Simulation summary

Within DFT (PBEsol), magnesium cadmium zinc oxide (MgCdZn$_2$O$_4$) (Amm2, orthorhombic) is found to have a ρ of 5.111 g/cm3 and a mean NN distance of 1.989 angstrom.
GeSc$_2$Se$_2$Te$_2$ (Imm2, orthorhombic) was studied in PET-OMAD-S (machine-learned potential), where its volume equals 25.4 Å^3/atom.
Within DFT (PBEsol), anatase TiO$_2$ (I4$_1$/amd, tetragonal) (external pressure of 9 GPa) is found to have a cell length a of 3.752 angstrom, a c-axis lattice parameter of 9.220 angstrom, a ρ of 4.087 g/cm3, a mean NN distance of 1.908 angstrom, a minimum first-shell distance around O of 1.908 angstrom and a distance from O to its farthest first-shell neighbor of 1.958 angstrom. As measured, TiO2 (anatase, I41/amd) at ambient pressure has a = 3.78, c = 9.52 Å and a density of 3.9 g/cm³.
Within DFT (PBEsol), cerium zinc copper oxide (CeZnCuO$_4$) (I4mm, tetragonal) is found to have a mean density of states in a window of roughly ±0.2 eV centred on E$_F$ of 0.163 states/eV per atom.
Ge$_3$Si$_{13}$ (Pm, monoclinic) (-0.75% biaxial strain parallel to (001)) was studied in DFT (PBE), where its distance from Ge to its farthest first-shell neighbor equals 2.431 angstrom and its ε$_⊥$ (normal to the (001) plane) equals 0.313 %.
Within DFT (PBEsol), CoNiSi2 (Pmn21) (+1.5% biaxial strain in the (100) plane) is found to have a volume of 11.6 Å^3/atom.
Within rev-vdW-DF2, AgInClBr (Amm2) (-0.5% uniaxial strain along [100]) (remark: doubtful) is found to have a harmonic mean of the directional hole effective masses of 0.765 m_e.
Within DFT (PBE), SnGe$_2$O$_6$ (C222, orthorhombic) (remark: without LO-TO splitting) is found to have a highest optical phonon frequency at Γ of 969 1/cm.